DFT results

LC-ωPBE-D3(BJ)/SMD//B3LYP-D4 run on the aqueous reaction HF + SiH(SiH3)(OSiH3)2 → SiHF(OSiH3)2 + SiH4, undissociated molecules at 1 mol/L in pure water, no explicit solvent (remark: checked against only a few measurements; the continuum hydrates HF too weakly) finished: G(products) − G(reactants) at 25 °C = -150.2 kJ/mol
r2SCAN meta-GGA run on β-Si3N4 (P63/m), C on N's site next to P on Si's site, in its lowest form at each charge (remark: its two charges lie on unlike sites or axes; not checked against measurements) finished: (0/+) donor level above the valence band = 0.49 eV, pressure dependence of the (+1/0) level above EV, d(ET − EV)/dP = -5 meV/GPa, linear pressure coefficient of E_CBM − ε(+1/0) = 19 meV/GPa